Simulation summary

Q: What does r2SCAN+rVV10 shifted to the HSE06 gap give for Na4ErY3Se8 in No. 166?
A: The long-wavelength refractive index is 2.35, the optical dielectric constant is 5.54, the real refractive index (589 nm) is 2.51, the birefringence Δn at long wavelengths is 0.122, the birefringence Δn at 589 nm is 0.165 and the threshold energy for direct absorption of 1 per micrometer is 3.63 eV.

Task: estimate the r2SCAN+U result for Sr4Fe3O10 in No. 2.
Answer: electron effective mass at 19° from the b axis 0.78 m_0, electron effective mass along a direction 20° from [01−1] 1.7 m_0 and electron effective mass at 21° from the normal to the bc plane 2.6 m_0

Task: estimate the r2SCAN+rVV10 shifted to the HSE06 gap result for C16H24Cl2N2O4 in P-1.
Answer: long-wavelength refractive index 1.77, optical dielectric constant 3.13, real refractive index (589 nm) 1.84, birefringence Δn at long wavelengths 0.362, birefringence Δn at 589 nm 0.485 and threshold energy for direct absorption of 1 per micrometer 2.64 eV

Task: estimate the r²SCAN result for BaPt4Sn12 in No. 204.
Answer: ε″ (interband, 3 eV) 16 and ε″ (interband, 5 eV) 6.3

Task: estimate the r²SCAN result for LaCoGa3 in No. 107.
Answer: bulk modulus B 85 GPa

Q: What does r²SCAN give for Zr2V4Co3C3 in No. 15?
A: The unscreened plasma frequency is 1.43 eV, the r.m.s. Fermi speed is 1.51 ×10⁵ m/s, the product of electrical resistivity ρ and carrier mean free path λ is 38.4 ×10⁻¹⁶ Ω m², the smallest intraband plasma frequency is 1.13 eV, the maximum plasma frequency is 1.68 eV and the product of resistivity and electron mean free path along the most favourable axis is 28.5 ×10⁻¹⁶ Ω m².

Q: What does HSE give for Cs3Rh2O4 in No. 63?
A: The theoretical minimum direct band gap is 1.47 eV.

Task: estimate the r²SCAN result for Ag5GaAl6 in No. 12.
Answer: width of the hyperbolic region 0.00 eV and average imaginary part of the interband relative permittivity (800–2500 nm) 64